DFT results

crystal; space group; functional; result
Ru2O5; C2/c, no. 15; hybrid DFT (HSE06); calculated least direct gap 1.18 eV
Cs2CuInCl6; Cmcm, no. 63; hybrid DFT (HSE06); calculated least direct gap 0.56 eV
NbVS4Cl4; C2, no. 5; hybrid DFT (HSE06); calculated least direct gap 2.28 eV
CsCaThCl7; Cmcm, no. 63; hybrid DFT (HSE06); calculated least direct gap 5.17 eV
Li4ZnN2; R-3m, no. 166; hybrid DFT (HSE06); "calculated least direct gap 3.12 eV; density 2.82 g/cm³"
LaNbF7; Pmmn, no. 59; hybrid DFT (HSE06); calculated least direct gap 2.28 eV
RbCoCl3; Pm-3m, no. 221; hybrid DFT (HSE06); "calculated least direct gap 3.97 eV; density 3.42 g/cm³"
Al2SiC3; P63mc, no. 186; DFT (PBE); calculated least direct gap 1.08 eV